Calculated properties

GeAsN3 (P21, no. 4); r²SCAN; net spin moment: 0.0 μB/atom
Ag2InAlSe2S2 (C2, no. 5), temperature: 300; PBEsol; phonon thermal conductivity κph in the best heat-conducting direction at room temperature (Boltzmann transport, PBEsol functional): 0.69 W/mK; average lattice thermal conductivity of the isotopically pure crystal at room temperature (BTE, PBEsol): 0.56 W/mK; four-phonon scattering fraction for heat-carrying phonons at room temperature (BTE, PBEsol): 32.2 %; phonon mean free path at 50% cumulative lattice thermal conductivity at room temperature (BTE, PBEsol): 6.1 nm; κL along a at room temperature (PBEsol, phonon BTE): 0.57 W/mK; κL along b at room temperature (BTE, PBEsol): 0.47 W/mK
Rb3Se5 (P1, no. 1); r2SCAN with the gap of HSE06, with independent particles; 365 nm k value of the film: 0.72; film refractive index at 365 nm: 2.12
K5NbO5 (Pbcm, no. 57); Boltzmann equation in r2SCAN; relative coherence contribution to the lattice thermal conductivity at room temperature (BTE, r2SCAN): 41.58 %; ratio of largest to smallest principal lattice thermal conductivity at room temperature from the phonon Boltzmann equation at the r²SCAN level: 1.23; lattice thermal conductivity along the least conductive direction at room temperature (BTE, r2SCAN): 0.91 W/mK; mean phonon Γ/ω (r2SCAN, 300 K): 5.3 %; average κL (r2SCAN, 300 K): 1.01 W/mK